Relaxed structures from a DFT study of the Te vacancy at the Cd core of the 30° Shockley partial in CdTe (F-43m)

They can include metastable forms and reference structures, such as a clean host or a free molecule. Learned potentials proposed many of the starting structures, and made any amorphous part.

The defect in the perfect supercell (Cd288Te287, charge -2), relaxed in r2SCAN:
575
Lattice="24.0947 -22.7167 0 24.0947 22.7167 0 0 0 18.5481" pbc="T T T"
Te 24.089 -19.878 0.003
Cd 26.765 -18.928 0.001
Te 18.748 -16.087 0.003
Te 26.777 -16.086 -0.001
Cd 21.424 -15.141 0
Te 13.39 -12.301 0.004
Te 21.428 -12.301 -0.001
Cd 16.068 -11.354 0.002
Te 16.069 -8.514 0.001
Cd 10.708 -7.571 0.004
Cd 34.825 -7.446 0.024
Te 10.703 -4.731 0.003
Cd 5.332 -3.788 0.004
Cd 13.383 -3.788 -0.001
Te 5.344 -0.948 0.002
Te 45.493 -0.948 0.011
Cd 8.023 -0.003 0
Cd 48.167 -0.003 0.008
Te 40.166 2.854 0.009
Cd 34.819 3.787 0.001
Cd 42.843 3.789 0.005
Te 26.775 6.629 0
Te 34.81 6.627 0.003
Cd 21.421 7.575 -0.002
Cd 29.454 7.574 0.001
Cd 37.486 7.576 0.004
Te 21.417 10.416 0.002
Te 29.45 10.414 0.006
Cd 16.079 11.346 0.02
Cd 24.095 11.364 0.005
Cd 32.128 11.36 0.005
Te 24.086 14.202 0.014
Te 32.124 14.2 0.007
Cd 26.764 15.148 0.009
Cd 18.792 15.234 0.009
Te 26.745 17.987 0.004
Cd 21.326 18.928 0
Te 16.109 14.202 0.073
Te 38.81 -4.685 2.188
Cd 33.664 -3.804 2.163
Cd 22.755 -18.929 2.322
Te 22.763 -16.087 2.32
Te 30.788 -16.09 2.314
Cd 17.407 -15.142 2.321
Cd 25.438 -15.138 2.317
Te 17.409 -12.301 2.32
Te 25.448 -12.297 2.314
Te 33.473 -12.304 2.311
Cd 12.049 -11.356 2.322
Cd 20.087 -11.355 2.317
Cd 28.125 -11.346 2.311
Te 12.048 -8.516 2.323
Te 20.091 -8.514 2.315
Te 28.142 -8.505 2.305
Te 36.155 -8.516 2.297
Cd 14.727 -7.57 2.32
Cd 22.769 -7.568 2.311
Cd 30.817 -7.547 2.297
Te 6.678 -4.73 2.323
Te 14.725 -4.73 2.319
Te 22.779 -4.728 2.311
Te 30.929 -4.712 2.261
Cd 9.359 -3.788 2.321
Cd 17.406 -3.787 2.315
Cd 25.459 -3.784 2.308
Cd 41.503 -3.831 2.338
Te 33.508 -0.963 2.28
Te 41.485 -0.965 2.298
Te 1.327 -0.947 2.323
Te 9.364 -0.948 2.319
Te 17.405 -0.947 2.314
Te 25.447 -0.943 2.309
Cd 4.004 -0.002 2.321
Cd 12.043 -0.004 2.316
Cd 20.084 0 2.312
Cd 28.125 0.003 2.304
Cd 36.2 -0.047 2.259
Cd 44.144 -0.006 2.326
Te 4.011 2.839 2.318
Te 12.046 2.837 2.314
Te 20.082 2.841 2.312
Te 28.119 2.843 2.312
Te 36.162 2.806 2.301
Te 44.176 2.839 2.325
Cd 6.688 3.785 2.316
Cd 14.724 3.782 2.312
Cd 22.76 3.788 2.313
Cd 30.798 3.786 2.312
Cd 38.824 3.788 2.325
Te 14.725 6.624 2.311
Te 22.758 6.629 2.318
Te 30.792 6.627 2.32
Te 38.824 6.629 2.323
Cd 9.37 7.571 2.312
Cd 17.405 7.56 2.316
Cd 25.436 7.576 2.319
Cd 33.471 7.573 2.321
Te 17.413 10.402 2.329
Te 25.431 10.416 2.326
Te 33.466 10.413 2.324
Cd 12.052 11.363 2.308
Cd 20.085 11.37 2.32
Cd 28.109 11.362 2.324
Te 20.072 14.208 2.329
Te 28.103 14.202 2.329
Cd 30.782 15.147 2.325
Cd 22.75 15.157 2.333
Te 22.714 17.994 2.314
Cd 25.396 18.929 2.321
Cd 38.8 -7.484 2.359
Cd 37.519 -3.786 4.541
Te 24.095 -19.874 4.641
Cd 26.771 -18.929 4.638
Te 18.747 -16.086 4.64
Te 26.775 -16.089 4.636
Cd 21.423 -15.139 4.636
Cd 29.451 -15.143 4.633
Te 13.39 -12.303 4.64
Te 21.428 -12.299 4.635
Te 29.456 -12.303 4.63
Cd 16.068 -11.356 4.638
Cd 24.106 -11.351 4.631
Cd 32.131 -11.353 4.627
Te 16.07 -8.516 4.637
Te 24.114 -8.511 4.628
Te 32.14 -8.515 4.62
Cd 10.705 -7.571 4.642
Cd 18.748 -7.57 4.634
Cd 26.791 -7.561 4.62
Cd 34.818 -7.569 4.612
Te 10.698 -4.73 4.643
Te 18.752 -4.73 4.633
Te 26.835 -4.722 4.608
Te 34.839 -4.733 4.588
Cd 5.334 -3.788 4.642
Cd 13.38 -3.789 4.638
Cd 21.431 -3.785 4.628
Cd 29.532 -3.791 4.569
Te 29.477 -0.951 4.613
Te 5.345 -0.947 4.64
Te 13.384 -0.948 4.636
Te 21.427 -0.945 4.63
Te 37.499 -0.947 4.623
Te 45.506 -0.94 4.643
Cd 8.023 -0.003 4.637
Cd 16.063 -0.004 4.632
Cd 24.105 0.003 4.627
Cd 32.16 -0.018 4.597
Cd 40.18 -0.007 4.612
Cd 48.182 0.003 4.642
Te 8.028 2.838 4.634
Te 16.064 2.837 4.63
Te 24.1 2.844 4.633
Te 32.143 2.825 4.621
Te 40.165 2.837 4.64
Cd 10.706 3.782 4.633
Cd 18.743 3.782 4.633
Cd 26.779 3.789 4.631
Cd 34.823 3.767 4.613
Cd 42.838 3.791 4.638
Te 10.709 6.623 4.63
Te 18.744 6.623 4.636
Te 26.774 6.63 4.639
Te 34.812 6.611 4.633
Cd 13.386 7.569 4.629
Cd 21.42 7.578 4.636
Cd 29.452 7.575 4.638
Cd 37.484 7.574 4.639
Te 13.388 10.41 4.626
Te 21.415 10.419 4.644
Te 29.447 10.416 4.644
Cd 16.061 11.365 4.634
Cd 24.094 11.367 4.644
Cd 32.125 11.362 4.642
Te 16.069 14.203 4.63
Te 32.121 14.202 4.646
Cd 26.765 15.151 4.648
Te 26.746 17.991 4.644
Te 42.839 -4.725 4.676
Te 24.086 14.206 4.652
Cd 18.744 15.16 4.653
Cd 21.418 18.938 4.657
Te 33.467 -12.309 6.945
Cd 28.114 -11.357 6.947
Te 28.118 -8.518 6.943
Te 36.152 -8.522 6.933
Cd 22.77 -7.567 6.947
Cd 30.793 -7.572 6.933
Cd 38.828 -7.568 6.947
Te 22.786 -4.727 6.941
Te 30.814 -4.733 6.927
Te 38.827 -4.73 6.902
Cd 25.471 -3.787 6.923
Cd 33.491 -3.787 6.904
Te 25.453 -0.946 6.941
Te 33.483 -0.949 6.934
Cd 20.085 -0.002 6.949
Cd 28.133 -0.006 6.933
Cd 36.16 -0.004 6.936
Te 28.123 2.835 6.944
Te 36.152 2.836 6.947
Cd 14.723 3.779 6.949
Cd 30.803 3.777 6.938
Te 14.726 6.62 6.946
Cd 9.37 7.567 6.949
Cd 33.472 7.568 6.947
Cd 12.047 11.356 6.942
Cd 22.755 -18.928 6.959
Te 22.758 -16.088 6.957
Te 30.788 -16.093 6.952
Cd 17.407 -15.14 6.957
Cd 25.435 -15.143 6.954
Te 17.409 -12.3 6.956
Te 25.438 -12.303 6.952
Cd 12.05 -11.357 6.959
Cd 20.087 -11.354 6.953
Te 12.049 -8.517 6.959
Te 20.091 -8.514 6.952
Cd 14.728 -7.571 6.956
Te 6.666 -4.729 6.97
Te 14.728 -4.731 6.955
Cd 9.349 -3.79 6.961
Cd 17.408 -3.787 6.952
Cd 41.5 -3.774 6.992
Te 1.329 -0.945 6.963
Te 9.361 -0.949 6.957
Te 17.406 -0.946 6.951
Te 41.497 -0.939 6.958
Cd 4.006 -0.001 6.96
Cd 12.041 -0.006 6.954
Cd 44.175 0.002 6.965
Te 4.013 2.839 6.957
Te 12.044 2.835 6.952
Te 20.084 2.839 6.951
Te 44.174 2.843 6.96
Cd 6.69 3.783 6.954
Cd 22.76 3.792 6.952
Cd 38.829 3.786 6.954
Te 22.756 6.634 6.958
Te 30.795 6.619 6.951
Te 38.825 6.627 6.957
Cd 17.401 7.573 6.951
Cd 25.434 7.58 6.957
Te 17.402 10.414 6.95
Te 25.427 10.421 6.967
Te 33.468 10.409 6.956
Cd 20.079 11.365 6.964
Cd 28.107 11.365 6.963
Te 20.072 14.204 6.976
Te 28.098 14.206 6.971
Cd 30.779 15.148 6.964
Cd 22.75 15.153 6.973
Te 22.741 17.991 6.987
Cd 25.422 18.931 6.975
Cd 34.79 -7.566 9.224
Te 34.814 -4.73 9.247
Cd 29.464 -3.785 9.241
Cd 37.494 -3.787 9.21
Te 24.09 -19.877 9.279
Cd 26.767 -18.933 9.276
Te 18.743 -16.088 9.277
Te 26.771 -16.093 9.273
Cd 21.42 -15.143 9.276
Cd 29.447 -15.148 9.269
Te 13.392 -12.302 9.277
Te 21.422 -12.303 9.274
Te 29.45 -12.308 9.267
Cd 16.069 -11.355 9.276
Cd 24.099 -11.357 9.27
Cd 32.126 -11.364 9.26
Te 16.071 -8.515 9.274
Te 24.104 -8.517 9.268
Te 32.123 -8.524 9.257
Cd 10.707 -7.571 9.277
Cd 18.75 -7.57 9.271
Cd 26.782 -7.571 9.263
Te 10.702 -4.732 9.276
Te 18.758 -4.73 9.268
Te 26.788 -4.732 9.258
Te 42.813 -4.72 9.332
Cd 5.316 -3.791 9.293
Cd 13.382 -3.789 9.273
Cd 21.441 -3.788 9.262
Te 5.338 -0.95 9.282
Te 13.385 -0.948 9.272
Te 21.43 -0.947 9.266
Te 29.466 -0.947 9.259
Te 37.485 -0.948 9.272
Te 45.503 -0.946 9.288
Cd 8.018 -0.007 9.277
Cd 16.064 -0.003 9.269
Cd 24.109 -0.002 9.26
Cd 32.145 -0.004 9.254
Cd 40.163 0.002 9.275
Cd 48.179 0 9.282
Te 8.025 2.834 9.274
Te 16.064 2.839 9.269
Te 24.104 2.839 9.266
Te 32.136 2.836 9.265
Te 40.161 2.841 9.278
Cd 10.703 3.778 9.27
Cd 18.743 3.785 9.268
Cd 26.782 3.784 9.263
Cd 34.809 3.792 9.257
Cd 42.839 3.788 9.279
Te 10.707 6.619 9.268
Te 18.743 6.627 9.268
Te 26.777 6.625 9.271
Te 34.809 6.63 9.271
Cd 13.386 7.559 9.264
Cd 21.418 7.585 9.278
Cd 29.456 7.57 9.269
Cd 37.489 7.574 9.276
Te 13.389 10.401 9.258
Te 21.409 10.428 9.291
Te 29.45 10.411 9.277
Cd 16.061 11.36 9.264
Cd 24.089 11.371 9.286
Cd 32.128 11.357 9.275
Te 16.064 14.202 9.273
Te 24.076 14.212 9.301
Te 32.124 14.198 9.279
Cd 18.744 15.161 9.296
Cd 26.757 15.153 9.29
Te 26.724 17.992 9.317
Cd 21.405 18.929 9.312
Te 36.122 -8.551 11.542
Te 38.854 -4.75 11.543
Cd 22.752 -18.933 11.599
Te 22.756 -16.093 11.595
Te 30.781 -16.1 11.589
Cd 17.408 -15.142 11.597
Cd 25.432 -15.147 11.592
Te 17.408 -12.302 11.595
Te 25.435 -12.306 11.589
Te 33.457 -12.317 11.582
Cd 12.051 -11.356 11.594
Cd 20.086 -11.356 11.593
Cd 28.111 -11.361 11.585
Te 12.05 -8.516 11.595
Te 20.089 -8.516 11.591
Te 28.117 -8.521 11.584
Cd 14.729 -7.57 11.592
Cd 22.767 -7.57 11.588
Cd 30.792 -7.577 11.579
Cd 38.77 -7.596 11.567
Te 6.678 -4.734 11.601
Te 14.729 -4.73 11.59
Te 22.777 -4.73 11.587
Te 30.789 -4.737 11.573
Cd 9.358 -3.789 11.595
Cd 17.411 -3.787 11.586
Cd 25.458 -3.787 11.586
Cd 33.453 -3.788 11.557
Te 1.311 -0.954 11.607
Te 9.363 -0.949 11.594
Te 17.407 -0.947 11.587
Te 25.446 -0.946 11.582
Te 33.483 -0.949 11.581
Te 41.487 -0.947 11.601
Cd 3.992 -0.011 11.601
Cd 12.042 -0.005 11.59
Cd 20.086 -0.001 11.584
Cd 28.123 -0.001 11.578
Cd 36.15 0.033 11.58
Cd 44.162 0.002 11.605
Te 4.003 2.83 11.597
Te 12.045 2.836 11.589
Te 20.084 2.84 11.586
Te 28.119 2.839 11.584
Te 44.169 2.842 11.601
Te 36.146 2.86 11.585
Cd 6.681 3.775 11.592
Cd 14.723 3.782 11.588
Cd 22.762 3.786 11.584
Cd 30.797 3.785 11.584
Cd 38.833 3.788 11.599
Te 14.725 6.624 11.587
Te 22.759 6.627 11.59
Te 30.793 6.625 11.59
Te 38.825 6.628 11.597
Cd 9.363 7.557 11.586
Cd 17.404 7.565 11.587
Cd 25.438 7.573 11.59
Cd 33.471 7.572 11.593
Te 17.406 10.409 11.579
Te 25.433 10.413 11.598
Te 33.468 10.413 11.595
Cd 12.043 11.318 11.575
Cd 20.076 11.386 11.613
Cd 28.111 11.359 11.596
Te 20.051 14.229 11.637
Te 28.104 14.199 11.602
Cd 30.783 15.143 11.598
Cd 22.735 15.169 11.616
Cd 25.344 18.922 11.635
Cd 41.563 -3.787 11.709
Te 22.646 18.004 11.692
Cd 37.236 -3.572 13.46
Cd 34.815 -7.6 13.847
Te 24.078 -19.894 13.918
Cd 26.754 -18.942 13.914
Te 18.744 -16.09 13.916
Te 26.767 -16.1 13.911
Cd 29.443 -15.151 13.908
Cd 21.422 -15.144 13.915
Te 13.39 -12.3 13.914
Te 21.425 -12.303 13.912
Te 29.449 -12.309 13.905
Cd 16.068 -11.355 13.913
Cd 24.102 -11.356 13.91
Cd 32.123 -11.361 13.898
Te 16.069 -8.515 13.912
Te 24.109 -8.516 13.908
Te 32.133 -8.519 13.902
Cd 10.709 -7.571 13.914
Cd 18.748 -7.57 13.909
Cd 26.786 -7.567 13.906
Te 34.77 -4.752 13.912
Te 10.705 -4.731 13.913
Te 18.752 -4.73 13.907
Te 26.805 -4.728 13.906
Cd 5.33 -3.791 13.917
Cd 13.385 -3.788 13.909
Cd 21.432 -3.786 13.904
Cd 29.486 -3.78 13.913
Te 5.341 -0.95 13.916
Te 45.466 -0.964 13.932
Te 13.386 -0.947 13.908
Te 21.427 -0.946 13.903
Te 29.463 -0.943 13.901
Te 37.501 -0.865 13.933
Cd 8.02 -0.005 13.912
Cd 16.065 -0.003 13.905
Cd 24.105 0.001 13.901
Cd 32.14 0 13.901
Cd 48.148 -0.021 13.924
Te 8.026 2.836 13.911
Te 16.066 2.838 13.905
Te 24.101 2.841 13.904
Te 32.134 2.838 13.905
Te 40.16 2.838 13.92
Cd 10.704 3.78 13.907
Cd 18.743 3.785 13.905
Cd 26.78 3.786 13.903
Cd 34.809 3.786 13.917
Cd 42.836 3.787 13.925
Te 10.708 6.623 13.905
Te 18.742 6.627 13.908
Te 26.776 6.627 13.909
Te 34.808 6.626 13.913
Cd 13.386 7.567 13.906
Cd 21.421 7.574 13.908
Cd 29.454 7.573 13.91
Cd 37.485 7.577 13.914
Te 13.388 10.413 13.905
Te 21.417 10.415 13.917
Te 29.451 10.413 13.915
Cd 16.073 11.341 13.892
Cd 24.096 11.364 13.917
Cd 32.129 11.359 13.915
Te 16.089 14.204 13.866
Te 24.084 14.202 13.923
Te 32.125 14.199 13.917
Cd 26.763 15.144 13.922
Cd 18.763 15.271 13.949
Te 26.743 17.983 13.925
Cd 40.242 -0.001 13.969
Cd 21.196 18.912 14.013
Te 42.559 -4.657 14.194
Cd 22.733 -18.949 16.234
Te 22.754 -16.104 16.232
Te 30.784 -16.094 16.227
Cd 17.407 -15.141 16.234
Cd 25.429 -15.15 16.229
Te 17.408 -12.3 16.232
Te 25.442 -12.307 16.227
Te 33.457 -12.31 16.221
Cd 12.051 -11.356 16.233
Cd 20.086 -11.355 16.23
Cd 28.118 -11.355 16.226
Te 12.049 -8.516 16.233
Te 20.09 -8.514 16.228
Te 28.133 -8.514 16.222
Te 36.096 -8.516 16.222
Cd 14.728 -7.57 16.23
Cd 22.768 -7.568 16.225
Cd 30.807 -7.559 16.23
Te 6.679 -4.732 16.235
Te 14.728 -4.73 16.229
Te 22.776 -4.728 16.224
Te 30.851 -4.722 16.225
Cd 9.359 -3.789 16.231
Cd 17.408 -3.787 16.226
Cd 25.457 -3.784 16.223
Te 1.318 -0.951 16.238
Te 9.364 -0.948 16.23
Te 17.406 -0.946 16.224
Te 25.445 -0.944 16.221
Te 33.482 -0.948 16.216
Cd 3.996 -0.006 16.233
Cd 12.043 -0.004 16.227
Cd 20.085 -0.001 16.222
Cd 28.123 0.002 16.223
Te 4.007 2.835 16.231
Te 12.046 2.837 16.226
Te 20.084 2.84 16.223
Te 28.118 2.842 16.223
Te 36.153 2.837 16.229
Te 44.155 2.806 16.238
Cd 6.684 3.781 16.229
Cd 14.725 3.781 16.223
Cd 22.762 3.787 16.223
Cd 30.796 3.787 16.226
Cd 38.829 3.792 16.242
Te 14.726 6.624 16.223
Te 22.759 6.628 16.227
Te 30.793 6.627 16.229
Te 38.823 6.632 16.232
Cd 9.367 7.562 16.225
Cd 17.402 7.574 16.225
Cd 25.437 7.574 16.228
Cd 33.47 7.573 16.232
Te 17.398 10.419 16.228
Te 25.433 10.414 16.235
Te 33.468 10.413 16.234
Cd 12.031 11.338 16.222
Cd 20.079 11.365 16.233
Cd 28.112 11.36 16.234
Te 20.067 14.203 16.238
Te 28.106 14.199 16.239
Cd 22.745 15.148 16.244
Cd 30.784 15.145 16.235
Te 22.703 17.984 16.245
Cd 25.385 18.926 16.236
Cd 38.837 -8.112 16.255
Cd 33.536 -3.787 16.329
Te 41.458 -1.071 16.26
Cd 36.158 -0.002 16.324
Cd 44.101 -0.048 16.251
Cd 40.611 -3.93 16.511
Cd 38.172 -3.93 17.907
Te 35.187 -4.658 18.438
Cd 29.453 -15.133 18.545
Te 29.47 -12.29 18.542
Cd 24.105 -11.353 18.544
Cd 32.147 -11.333 18.546
Te 24.113 -8.513 18.542
Te 32.179 -8.489 18.534
Cd 18.748 -7.569 18.546
Cd 26.79 -7.565 18.539
Te 18.751 -4.729 18.545
Te 26.809 -4.726 18.539
Te 42.732 -4.683 18.485
Cd 21.431 -3.785 18.542
Cd 29.491 -3.788 18.542
Te 37.53 -1.071 18.525
Te 13.385 -0.947 18.546
Te 21.426 -0.945 18.541
Te 29.467 -0.945 18.536
Cd 16.064 -0.003 18.543
Cd 24.104 0.002 18.54
Cd 32.146 0.003 18.534
Cd 40.139 0.019 18.512
Te 8.028 2.838 18.546
Te 16.065 2.838 18.542
Te 24.1 2.842 18.543
Te 32.139 2.842 18.542
Cd 10.707 3.783 18.544
Cd 18.743 3.785 18.54
Cd 26.779 3.789 18.542
Te 10.711 6.625 18.543
Te 18.743 6.626 18.541
Cd 13.388 7.572 18.54
Te 13.394 10.417 18.537
